{"compound": "InGaZnO4 in a low-density amorphous state at 5.24 g/cm³", "system": "In atom (neighbours O at 2.08, 2.10, 2.12, 2.13 and 2.14 Å; nearest metal In at 3.23 Å; 4.66 Å from the defect) at an O vacancy (charge +1; the missing O was bonded to 2 In, 1 Ga and 1 Zn; nearest metals Ga at 1.8 Å, Zn at 2.3 Å, In at 2.4 Å, In at 3.1 Å and Ga at 3.7 Å)", "method": "HSE06 on r²SCAN geometries", "remark": "not checked against measurements; a learned potential made the glass; this method's Ga and In couplings were 30 to 70% too small in two measured radicals; the isotropic part lacks core polarization; this form is never the stable one in HSE06", "¹¹⁵In Fermi contact hyperfine coupling [MHz]": 135, "weakest principal hyperfine coupling to the indium-115 nucleus [MHz]": 132, "¹¹⁵In HFCC (intermediate-magnitude principal component) [MHz]": 132, "A_max(¹¹⁵In) (hyperfine principal value of largest magnitude) [MHz]": 141}